Simulation summary

ScAl2GaN4 (No. 25) by DFT (r2SCAN) → static dielectric constant κ 9.8
BaTiAs2O8 (P-3) by DFT (PBEsol) → static dielectric constant κ 19.7
SnO2 (No. 12) by DFT (r2SCAN) → static dielectric constant κ 8.2; vs lab value: SnO2 (cassiterite, P42/mnm): static permittivity = 13 (natural mineral, dielectric-liquid separation method)
Zn4HgS5 (R3m) by DFT (PBEsol) (remark: doubtful) → static dielectric constant κ 11.1
gamma-TeO2, -3.6% uniaxial strain along [100] by DFT (PBEsol) → static dielectric constant κ 20.1; vs lab value: unstrained TeO2 (paratellurite, P41212): static permittivity = 23.44 (single crystal, 300 K)
NaLiClI (No. 9) by DFT (PBEsol) → static dielectric constant κ 5.2
LaAlTe2 (No. 6) by DFT (PBEsol) (remark: doubtful) → static dielectric constant κ 30.7
Zr2GeSiO8 (C2/m) by DFT (r2SCAN) → static dielectric constant κ 26.7
KLiGeF6 (No. 149) by DFT (r2SCAN) → static dielectric constant κ 4.7
RbCa2O6At (No. 148), on the lattice of RbSr2O6At by DFT (r2SCAN) → static dielectric constant κ 10.1
ordered Mg0.4Cd0.6S (No. 44), +1% biaxial strain in the (100) plane by DFT (r2SCAN) → static dielectric constant κ 7.9
wurtzite-derived Zn3MoN4, -3% biaxial strain in the (001) plane by DFT (PBEsol) → static dielectric constant κ 13.9